Simulation summary

crystal; symmetry; system; functional; result; measured
Ti-Nb-Pd compound Ti₂NbPd₈; No. 12; -; PET-MAD-S 1.6 (machine-learned potential); formation energy from the elements -0.56 eV atom⁻¹; -
4H hexagonal Ag(101̄1) surface; -; t_film = 4.2 Å; MS-PBEl; electron work function 4.44 eV; Ag (phase not stated): work function 4.23 eV (average of widely scattered measurements)